Calculated properties

β-WO$_3$ in No. 60, -1% biaxial strain in the (001) plane by HSEsol => conduction-band effective mass 0.40 mₑ; vs experiment: unstrained WO3 (P21/c): electron mass 0.9 m_e (298 K, approximate value)